Q: What does HSE06 band edges on the r2SCAN+rVV10 line-up give for a ferroelectric Pca2_1 HfO2(001) film sandwiched between Ag(111) electrodes under short-circuit conditions (8 cation planes thick, fcc Ag strained to fit the film, abrupt single-domain model, polarization counted from cubic fluorite) (remark: this method missed its lab check)?
A: The n-type Schottky barrier with polarisation pointing away from the interface is 3.04 eV, the φ_Bn at the interface where P points from the film into the electrode is 2.70 eV, the p-type SBH (polarization away from the interface) is 3.08 eV and the depth of the valence-band maximum below the electrode Fermi level (P toward the interface) is 3.43 eV.

Task: estimate the HSE06 result for Zr replacing Mg (Zr(Mg)) in cubic MgO (magnesium oxide) (space group Fm-3m) (charge +2).
Answer: on-site IFC of Zr (isotropic) 28.4 eV/Å²

Q: What does ωB97M-V/SMD//B3LYP-D4 with no outer waters give for the aqueous conversion of [Hf(SO4)(OH)2(H2O)3] (distorted octahedral, singlet, ligand bound by 1 sulfuryl O) to [Hf(SO4)(OH)2(H2O)4] (dodecahedral, singlet, ligand bound by 2 sulfuryl O) (balanced by liquid water; ligand, in any protonation state: sulfate) (remark: not checked against measurements)?
A: The standard Gibbs energy change at 25 °C is 11.5 kJ mol⁻¹.

Q: What does PBEsol on r2SCAN+rVV10 geometries give for a shorted capacitor of polar (Pca21) Hf0.5Zr0.5O2 (111) between Ru(0001) electrodes (6 cation planes thick, ordered alloy, hcp Ru strained to fit the film, abrupt single-domain model, polarization counted from cubic fluorite, with 1 O removed for each outermost cation at its top interface, polarized away from the top interface) (remark: not checked against measurements)?
A: The out-of-plane electric field E_z inside the film (negative if antiparallel to P) is 2.5 MV/cm.

Q: What does RPBE give for O in an interstitial position at the (211) twin GB of C11b MoSi2 (one solute atom per 0.85 nm²) (remark: not checked against measurements)?
A: The interstitial segregation energy from bulk MoSi2 at the lowest-energy segregation site (negative if exothermic) is -1.89 eV.

Q: What does r²SCAN give for an unsaturated As bond with As, Ga and In back-bonds, one each, near the interface of Al2O3 on As-terminated In0.5Ga0.5As(001) (1.4 Å into the In0.5Ga0.5As from interface 2, the lower As-terminated (001) face of In0.5Ga0.5As against Al2O3, total charge 0, reaction: As-H → bare As + H in a nearby bond) (remark: one path at one site in one model; the bonds that change differ from those named; the reactants have a lower arrangement; not checked against measurements)?
A: The barrier for the forward reaction is 0.55 eV and the energy difference between final and initial states, E_f − E_i is -0.80 eV.

Q: What does HSE06-D3(BJ)//r2SCAN+rVV10 give for the reaction Ga(CH3)3(g) + H* → Ga(CH3)2* + CH4(g) (exchange with a surface group; the molecule's C atom bonds to the surface group's H atom, and the rest of the molecule stays on the surface) at a surface P atom on H-covered, 2×2-reconstructed In0.5Ga0.5P(001) surface (one H on each dimer, 1.28 nm² cell) (remark: not checked against measurements; one random arrangement of the alloy)?
A: The E_a from the adsorbed state is 1.02 eV, the TS energy vs. separated reactants is -0.13 eV, the reverse barrier from the adsorbed products is 1.31 eV and the overall barrier height, largest energy difference between any state and a later, higher one, counting desorption is 1.02 eV.

Q: What does HSE06-D3(BJ)//r2SCAN+rVV10 give for a neutral Al atom on Ga's site in clean GaN(000-1)-(2×2) surface with Ga adatoms (1.05 nm² cell) (remark: r2SCAN+rVV10 missed its lab check)?
A: The segregation energy from the sixth atomic layer to an adatom's place (negative if favourable) is 0.27 eV, the segregation energy from the sixth atomic layer to the second atomic layer, negative if favourable is -0.05 eV and the ΔE_seg (L6 → L4), <0 favourable is -0.02 eV.